We ran r²SCAN on tetragonal SrPd9Ga2 (#141) and found that its calculated band gap is 0.0 eV.

When monoclinic Cs2ThPuS4 (#10) is calculated with r2SCAN+rVV10, the mean Bader charge (Cs) is 0.75 e, the mean Bader charge (Th) is 2.28 e, the mean Bader charge (Pu) is 1.64 e and the mean Bader charge (S) is -1.36 e.

We ran r²SCAN on trigonal Ta3WCr8 (#156) and found that its colour CIELAB (L*) is 82, its colour CIELAB (a*) is 0.00, its colour CIELAB (b*) is -2 and its colour CIELAB (C*) is 2.

When tetragonal CuAl (#129) is calculated with r²SCAN, the field gradient Vzz (Cu) is -1.76 ×10²¹ V/m², the field gradient's asymmetry (Cu) is 0.00, the quadrupole coupling size (Cu) is 9.35 MHz, the highest NQR line (Cu) is 4.68 MHz, the field gradient Vzz (Al) is -1.51 ×10²¹ V/m² and the field gradient's asymmetry (Al) is 0.00.